Calculated properties

An ultrathin sheet of molybdenum dichloride dioxide [Pmc2_1] (2-layer) was studied in DFT-HSE06, where its calculated electronic band gap equals 3.27 eV.

Ni incorporated on the Co sublattice (Ni_Co) in a sheet of cobalt dioxide (substituted fraction x = 1/12) was studied in BEEF-vdW, where its D(E) averaged from about 0.4 eV below to about 0.4 eV above EF equals 0.730 states/eV per atom, its spin polarisation of the electronic states near the Fermi level equals -66.75 %, its total spin moment per cell equals 11 μ_B and its largest on-site spin moment equals 0.755 μ_B.

Hf2Nb2TaTi3C8 [P1] was studied in DFT (LDA), where its D(E) averaged from about 0.4 eV below to about 0.4 eV above EF equals 0.274 states/eV per atom.

A neutral Cr-site vacancy (V_Cr) in CrNi2 [I4/mmm] (calculated in a cell of 27 atoms) was studied in DFT-PBEsol, where its D(E) averaged from about 0.4 eV below to about 0.4 eV above EF equals 1.232 states/eV per atom.

Pb incorporated on the In sublattice (Pb_In) (site 3 of 4) in LaY2In9 [P4/mmm] (substituted fraction x = 1/18) was studied in DFT-r2SCAN, where its substitution energy E_sub equals 0.29 eV.

In incorporated on the Si sublattice (In_Si) in beta-strontium orthosilicate (substituted fraction x = 1/4) was studied in DFT-PBEsol, where its calculated largest spacing between adjacent energy levels near the Fermi level equals 2.804 eV and its calculated E_LUMO − E_HOMO equals 0.593 eV.

a (010)-oriented ordered In0.8Al0.2P0.2Sb0.8 surface [Imm2] (thickness t = 11.2 Å) was studied in PET-OMAD-S (machine-learned potential), where its surface formation energy equals 0.45 J/m2.

Within r2SCAN+D3(BJ)+SOC, a (111)-oriented L12 ytterbium trialuminide surface (thickness t = 9.7 Å) is found to have a work function Φ of 3.69 eV.

In experiments on MgSiO3 (enstatite, Pbca), the band gap is 8.8 eV (300 K, normal-incidence specular reflectance). Within DFT-PBEsol, CaIrO3-type magnesium metasilicate is found to have a calculated largest spacing between adjacent energy levels near the Fermi level of 4.949 eV and a calculated E_LUMO − E_HOMO of 4.949 eV.

Within HSE03, Ir incorporated on the Rh sublattice (Ir_Rh) in SrRhPF [P4/nmm] (substituted fraction x = 1/8) is found to have a D(E) averaged from about 0.4 eV below to about 0.4 eV above EF of 0.380 states/eV per atom.

Ru4Rh3 [P6_3/m] was studied in MS-B86bl, where its D(E) averaged from about 0.4 eV below to about 0.4 eV above EF equals 0.992 states/eV per atom.

Neutral Co in an interstitial position (Co_i) in 4H-silicon carbide (calculated in a cell of 72 atoms) was studied in DFT (LDA), where its total spin moment per cell equals 1 μ_B and its largest on-site spin moment equals 0.561 μ_B.